Simulation summary

Sb$_{3}$S$_{2}$ glass; r²SCAN+rVV10 (remark: a learned potential made the glass); mass density 4.92 g/cm³